CoCl2 adsorbed on Co/Si-terminated CoSi(100) precovered with 8.5 Cl per nm², 1.17 nm² cell; optB88-vdW//rev-vdW-DF2 (remark: the same calculation in rev-vdW-DF2 missed its lab check on clean surfaces; the surface itself rearranges; the layer rearranges into a higher form than its reference, and a lower one may exist; an adsorbed state may be short-lived); adsorbate binding energy (negative = attractive) -0.77 eV; ΔE_ads relative to the clean surface (positive = weaker adsorption) 3.08 eV
CO2 adsorbed on CO-precovered Ru(10-15) with 8.9 CO per nm², 1.35 nm² cell; r²SCAN+rVV10//rev-vdW-DF2 (remark: the same calculation in rev-vdW-DF2 missed its lab check on clean surfaces; the layer rearranges into a higher form than its reference, and a lower one may exist; the search may have missed a lower arrangement of the layer); adsorbate binding energy (negative = attractive) -0.74 eV; ΔE_ads relative to the clean surface (positive = weaker adsorption) 0.74 eV
Ir(hfac)(CO)2 adsorbed on Ir(111) precovered with 5.6 NH per nm², 1.61 nm² cell, hfac: hexafluoroacetylacetonate; rev-vdW-DF2 (remark: this method missed its lab check on clean surfaces; the layer rearranges into a lower form than its reference; the layer has a lower arrangement that the search missed; the search may have missed a lower arrangement of the layer); adsorbate binding energy (negative = attractive) -2.74 eV
InMe3 adsorbed on a free monolayer of MoSe2, coverage 0.66 per nm², intact; ωB97M-V//r²SCAN+rVV10 (remark: not checked against measurements); electronic adsorption energy ΔE_ads, exothermic negative -0.64 eV
EtSH adsorbed on Si(100)-(2×1), with one Br on each dimer atom, coverage 0.85 per nm², intact; ωB97M-V//r²SCAN+rVV10 (remark: not checked against measurements); electronic adsorption energy ΔE_ads, exothermic negative -0.33 eV
Hf(NMe2)4 adsorbed on fluorinated bixbyite In2O3(111), with 10.1 F per nm², coverage 0.56 per nm², intact; RPBE-D3//r²SCAN+rVV10 (remark: not checked against measurements; the gap nearly closes, so it's sensitive to the cell and method; one of several forms of this termination; a bond of the surface opens); electronic adsorption energy ΔE_ads, exothermic negative -2.56 eV
CoCp2 adsorbed on bare Ta(110), coverage 0.81 per nm², intact; rev-vdW-DF2 (remark: the same calculation in r2SCAN+rVV10 missed its lab check; partly dissociated, with a bond stretched by over 18%; at best metastable, as a reacted form is lower in r2SCAN+rVV10); electronic adsorption energy ΔE_ads, exothermic negative -5.11 eV
MoF5 adsorbed on Mo-precovered (17.7 nm⁻²) Si-terminated Mo3Si(110), 1.35 nm² cell; RPBE//rev-vdW-DF2 (remark: the same calculation in rev-vdW-DF2 missed its lab check on clean surfaces; an adsorbed state may be short-lived; it may split as it lands); adsorbate binding energy (negative = attractive) -4.39 eV
pyridine adsorbed on GaAs(110), with one OH on each top Ga and one H on each top As, coverage 0.74 per nm², intact; r²SCAN+rVV10 (remark: not checked against measurements; the surface is metastable, as it has a lower form); electronic adsorption energy ΔE_ads, exothermic negative -0.74 eV
Ni(acac)2 adsorbed on Ni/Si-terminated NiSi(111) precovered with 5.2 Cl per nm², 1.54 nm² cell, acac: acetylacetonate; RPBE//rev-vdW-DF2 (remark: the same calculation in rev-vdW-DF2 missed its lab check on clean surfaces; the layer rearranges into a higher form than its reference, and a lower one may exist; the search may have missed a lower arrangement of the layer); adsorbate binding energy (negative = attractive) 1.68 eV; ΔE_ads relative to the clean surface (positive = weaker adsorption) 1.69 eV
adsorbed CH3 on RhAl(110) (mixed Al/Rh termination, PF3 precoverage 3.0 nm⁻²), 1.01 nm² cell; RPBE//rev-vdW-DF2 (remark: the same calculation in rev-vdW-DF2 missed its lab check on clean surfaces); adsorbate binding energy (negative = attractive) -1.37 eV; ΔE_ads relative to the clean surface (positive = weaker adsorption) -0.01 eV
Co(iPr-amd)2 adsorbed on Si-terminated CoSi2(111) precovered with 6.1 H per nm², 1.49 nm² cell, iPr-amd: N,N'-diisopropylacetamidinate; rev-vdW-DF2 (remark: this method missed its lab check on clean surfaces); adsorbate binding energy (negative = attractive) -2.00 eV; ΔE_ads relative to the clean surface (positive = weaker adsorption) 0.64 eV